- Ru7Ti2 [Fmmm]: r2SCAN density 10.18 g/cm³, mean distance to the nearest neighbour 2.503 Å, lattice constant a 4.650 Å, lattice constant b 9.038 Å, lattice constant c 12.47 Å, mean distance from the Ru site to its first shell of neighbours 2.759 Å
- CuFeSbAsS6 [R3]: PBEsol density 4.574 g/cm³, mean distance to the nearest neighbour 2.262 Å, lattice constant a 6.099 Å, lattice constant c 17.19 Å, mean distance from the S site to its 2 nearest neighbours 2.264 Å
- HfWO5 [C2/m], Cm order with 71% unlike pairs: r2SCAN density 7.460 g/cm³, mean distance to the nearest neighbour 1.885 Å, lattice constant a 7.713 Å, lattice constant b 7.797 Å, lattice constant c 6.844 Å, β of the conventional cell 106.9 °
- Sn4Ta4TeSe3 [I4mm]: r2SCAN+D3(BJ) density 9.386 g/cm³, mean distance to the nearest neighbour 2.779 Å, lattice constant a 5.346 Å, lattice constant c 19.36 Å, mean distance from the Sn site to its first shell of neighbours 3.203 Å